gallium and tantalum co-doped Hf₀.₅Zr₀.₅O₂, monoclinic P21/c polymorph, 3.12% and 3.12% of cation sites respectively, no applied stress, one SQS realization with cell contents Hf₁₅Zr₁₅GaTaO₆₄; LDA (remark: not checked against measurements); average high-frequency dielectric constant ε_∞ 5.17
ZrO₂ with the monoclinic P21/c structure, Gd acceptors on 18.8% of the cation sublattice, O-site vacancies (4.69%) providing charge compensation, no applied stress, one SQS realization with cell contents Zr₂₆Gd₆O₆₁; LDA (remark: not checked against measurements); average high-frequency dielectric constant ε_∞ 5.06
tetragonal polymorph of HfO₂ (P42/nmc) with 6.25% of its cation sites taken by In and 6.25% by Ta, no applied stress, one SQS realization with cell contents Hf₂₈In₂Ta₂O₆₄; PBEsol (remark: not checked against measurements; the tetragonal cell is distorted, and is tetragonal only on average); average high-frequency dielectric constant ε_∞ 5.20
tetragonal (P42/nmc) ZrO2 with Al on 6.25% of the cation sites and W on 3.12% of the cation sites, stress-free, one quasi-random Zr29Al2WO64 cell; HSE06 (remark: not checked against measurements; the tetragonal cell is distorted, and is tetragonal only on average); average high-frequency dielectric constant ε_∞ 4.60
polar orthorhombic (Pca21) Hf0.25Zr0.75O2 with Sc on 6.25% of the cation sites and compensating vacancies on 1.56% of the O sites, stress-free, one quasi-random Zr23Hf7Sc2O63 cell; HSE06 (remark: not checked against measurements); average high-frequency dielectric constant ε_∞ 4.57
aluminum-doped Hf₀.₅Zr₀.₅O₂ in the polar Pca2_1 phase, Al on 12.5% of cation sites with compensating V_O on 3.12% of O sites, (001) film, 0% biaxial strain, one Hf₁₄Zr₁₄Al₄O₆₂ SQS; r2SCAN+rVV10 (remark: not checked against measurements; a more distorted form of the stress-free polar phase is lower); average high-frequency dielectric constant ε_∞ 4.68
monoclinic (P21/c) ZrO2 with Gd on 6.25% of the cation sites, Si on 3.12% of the cation sites and compensating vacancies on 1.56% of the O sites, stress-free, one quasi-random Zr29Gd2SiO63 cell; LDA (remark: not checked against measurements); average high-frequency dielectric constant ε_∞ 5.14
t-phase ZrO₂ (P42/nmc) with 6.25% Sr (cation-site basis) and 3.12% compensating O vacancies (O-site basis), epitaxially strained to the (111) plane of the polar phase at +2% biaxial strain, in its own lowest-energy orientation, single Zr₃₀Sr₂O₆₂ SQS; LDA (remark: not checked against measurements); average high-frequency dielectric constant ε_∞ 5.38
tetragonal (P42/nmc) phase of Hf₀.₅Zr₀.₅O₂ with cation-site Sc on 6.25% of cation sites and anion-site F on 3.12% of anion sites, no applied stress, one SQS realization with cell contents Hf₁₅Zr₁₅Sc₂O₆₂F₂; r²SCAN (remark: not checked against measurements; the cell is held, and may deform if free); average high-frequency dielectric constant ε_∞ 4.81
La,Ge-codoped polar orthorhombic (Pca2_1) Hf₀.₅Zr₀.₅O₂ with La on 6.25% and Ge on 3.12% of the cation sites and compensating vacancies on 1.56% of the O sites, no applied stress, one SQS realization with cell contents Zr₁₅Hf₁₄La₂GeO₆₃; r2SCAN+rVV10 (remark: not checked against measurements); average high-frequency dielectric constant ε_∞ 4.81
Sc/V co-substituted Pca2₁ ZrO₂ (Sc on 9.38% of cation sites, V on 9.38% of cation sites), no applied stress, one SQS realization with cell contents Zr₂₆Sc₃V₃O₆₄; r²SCAN (remark: not checked against measurements); average high-frequency dielectric constant ε_∞ 5.23
tetragonal (P42/nmc) ZrO2 with Cr on 12.5% of the cation sites and compensating vacancies on 3.12% of the O sites, stress-free, one quasi-random Zr28Cr4O62 cell; LDA (remark: not checked against measurements; the tetragonal cell is distorted, and is tetragonal only on average; the gap is narrow, which makes responses unsure); average high-frequency dielectric constant ε_∞ 5.92